Calculated properties

Task: estimate the DFT-PBEsol result for As migration by the interstitial mechanism in BN (F-43m) (path: the lowest for long-range travel, charge -1) (remark: not checked against measurements).
Answer: migration energy 6.11 eV

Q: What does HSE06 on r2SCAN geometries give for an O atom (bonded to 1 In and 2 Ga; 2.34 Å from the defect) at an O vacancy (charge +2; the missing O was bonded to 1 In and 2 Ga; nearest metals Ga at 2.4 Å, Ga at 2.6 Å, In at 2.6 Å, In at 3.0 Å and Ga at 3.1 Å) in indium gallium oxide (amorphous, 1 In per 5 Ga) (remark: such values missed their lab check; a learned potential made the glass; includes a lasting rearrangement of the glass)?
A: The ¹⁷O quadrupole coupling constant (C_Q) is 6.84 MHz.

Task: estimate the DFT-PBEsol result for the band of the symmetric Al-C stretch of CH3 bonded to Al (one mode per cell) at the reacting site after the step Si-H* + AlMe3 → Si-AlMe2* + CH4 on dimerized Si(100) slab (2×1 reconstruction, one terminal H per dimer atom) (1.2 nm² cell) (remark: not checked against measurements; the product may have lower forms; rough, from few k-points).
Answer: IR band intensity per simulation cell (sum over both field directions parallel to the surface) 11 km/mol

Q: What does DFT-r2SCAN give for an La atom dissolved interstitially in amorphous Mo₂C (relaxed from the largest voids, mean over sites) (remark: a learned potential made the glass)?
A: The Bader charge of La at rest is 1.13 e, the atomic volume of La at its relaxed site from Bader analysis is 18.2 Å^3, the magnetic moment of La at rest is 0 Bohr magnetons and the first-neighbour distance of the La atom at its local energy minimum is 2.53 angstrom.

Task: estimate the HISS result for O vacancy with 2 added F atoms near the monoclinic HfO₂(001)/amorphous SiO₂ interface (6.2 Å into the amorphous SiO2 from interface 1) (remark: one site in one model; includes a wider rearrangement of the stack; not checked against measurements).
Answer: binding energy (positive if bound) relative to 2 free F atoms (Fermi level at the VBM of monoclinic HfO2) 1.82 eV and binding energy (positive if bound) relative to 2 free F atoms (Fermi level at mid-gap of monoclinic HfO2) 8.33 eV

Q: What does DFT (LDA) give for layered hexagonal (held flat) GaN with Mg on 25% of the cation sites and W on 8.33% of the cation sites (stress-free, one quasi-random Ga32Mg12W4N48 cell) (remark: not checked against measurements)?
A: The total energy difference with respect to the wurtzite phase is 241.9 meV per formula unit.

Task: estimate the B3LYP-D4/C-PCM result for the HF₂⁻-induced splitting of the Si–Si linkage in Si(SiH₃)₂F-SiH₃ (a molecular model of silicon) in water with NH₄⁺ present (3 further explicit waters, etchant at 1 mol/L, its parts already together, associative path) (remark: this method missed its lab check).
Answer: increase in Gibbs energy at 25 °C across the pair of points setting the barrier in ωB97M-V 111.0 kJ mol⁻¹

Task: estimate the PBE0-D3(BJ) on r2SCAN+rVV10 geometries result for the reaction Zn-O + H2O → Zn-OH + H-O of one molecule with one Zn-O bond in ZnSnO₃ with an amorphous structure (at one 1.99 Å bond picked as typical, with the attacked Zn bonded to 4 O, and the leaving O to 4 Zn at angles of 90°, 109° and 113° to the bond) (remark: barely checked against measurements; a learned potential made the glass; other bonds change too; probably about 0.2 eV too low, to judge by coupled cluster on molecules; the search is unsure in glasses with a metal; the energy may include a settling of the glass).
Answer: energy of the activated complex relative to the free gas and the bare glass 1.71 eV

Task: estimate the r2SCAN+rVV10 on r2SCAN geometries result for an extra Sc atom in fluorosilicate glass (SiOF) with 7% F (charge +2, Fermi level at mid-gap, mean over cells' lowest sites) (remark: not checked against measurements; the glass is a bond-switching model).
Answer: dissolution energy relative to bulk Sc 0.03 eV and solution energy relative to a free Sc atom -4.17 eV

Task: estimate the ωB97M-V/SMD//B3LYP-D4 result for Ga–O scission by 2 HF(aq) in the Ga(OH)₂(H₂O)-OGa(OH)₂(H₂O) cluster representing Ga₂O₃ (3 further explicit waters, etchant at 1 mol/L, its parts already together, a path on which the metal first binds the new group) (remark: this method missed its lab check; includes the metal's uptake of water; the metal may hold too few waters; forms with a further bridge, which can be much lower, were left out).
Answer: relative Gibbs energy of the pre-reactive complex (25 °C, separated reactants as zero) -27.8 kJ mol⁻¹, free energy of the Ga–F bond-forming transition state TS1 relative to the isolated reactants at 25 °C -11.7 kJ mol⁻¹, ΔG(INT1) at 25 °C relative to separated reactants (scissile bond intact, incoming non-water ligand coordinated to the metal) -54.6 kJ mol⁻¹, ΔG_TS2 relative to the free reactants (Ga-F bond forming, T = 25 °C) -35.4 kJ mol⁻¹ and Gibbs free energy of TS3 (Ga-O bond cleavage) relative to the separated reactants at 25 °C -33.4 kJ mol⁻¹

Q: What does LAK on r2SCAN geometries give for an In atom (bonded to 6 O; to 5 O without the defect; 3.14 Å from the defect) at an O vacancy (charge +2; the missing O was bonded to 2 In and 1 Ga; nearest metals In at 2.1 Å, Ga at 2.2 Å, In at 2.5 Å, In at 2.9 Å and In at 3.1 Å) in indium gallium oxide (amorphous, 1 In per 2 Ga) (remark: such values missed their lab check, which had only other elements; a learned potential made the glass; includes a lasting rearrangement of the glass)?
A: The ¹¹⁵In nuclear quadrupole coupling constant (C_Q) is 162 MHz.

Q: What does r2SCAN+rVV10 give for W-on-Hf substitution near the interface between an amorphous HfO₂ overlayer and a WSe₂ monolayer (1.8 Å into the amorphous HfO2 from interface 1, at a site bonded to 5 O) (remark: one site in one model; shallow levels aren't counted; includes a wider rearrangement of the stack)?
A: The stable charge state with the Fermi level at the VBM of monolayer WSe₂ is 2 e and the thermodynamically stable charge state q at E_F = E_c of monolayer WSe₂ is -1 e.

Q: What does PBEsol on r2SCAN geometries give for Zn on N's site in TiTaN2 (I41/amd) (an ordered alloy) (remark: not checked against measurements)?
A: The E_sol(Zn) vs. bulk Zn and N₂ is 6.78 eV.

Task: estimate the PBEsol on r2SCAN+rVV10 geometries result for a shorted capacitor of polar (Pca21) Hf0.5Zr0.5O2 (001) between Mo(110) electrodes (8 cation planes thick, ordered alloy, bcc Mo strained to fit the film, abrupt single-domain model, polarization counted from cubic fluorite, with Mo in place of all the outermost cations and 1 O added for each outermost cation at its top interface) (remark: not checked against measurements; an energy is sensitive to spin).
Answer: energy of the up-polarized state relative to the down-polarized state -1.00 J/m2

Task: estimate the rev-vdW-DF2 result for the reaction TiBr4* → TiBr3* + Br* on Al-terminated γ-TiAl(110) precovered with 8.8 H per nm² (1.37 nm² cell) (remark: this method missed its lab check on clean surfaces' barriers).
Answer: activation barrier relative to the adsorbed reactant 0.41 eV, TS energy vs. gas-phase reactant -2.02 eV and ΔE_a,app (covered − clean), with gas-phase reference states -0.01 eV

Q: What does PBEsol ΔSCF on r2SCAN+rVV10 geometries give for a C atom (in CH3Al; bonded to 3 H and Al) of the adsorbed product of the step AlMe2* → AlMe* + Me* (earlier: AlMe3 monomer dissociates at its bond to Me) on clean (110) surface of tantalum (coverage 0.81 per nm²) (remark: not checked against measurements; the product may have lower forms; a charge-transfer final state, so the main line may lie higher)?
A: The C 1s CLS (reference: C bonded to 3 H and Al in TMAl gas, WF of the adsorbate-free surface added) is -1.09 eV.